Calculated properties

Crystal & Symmetry & Case & Method & Mean density of states in a window of roughly ±0.4 eV centred on E$_F$ [states/eV per atom] \\
\hline
HfTiMoPd & P4mm & - & DFT-r2SCAN & 0.667 \\
Rh5GaS8 & F222 & N substituting for S (next to 1 Ga and 3 Rh), 1 in 16 & DFT-r2SCAN & 0.390 \\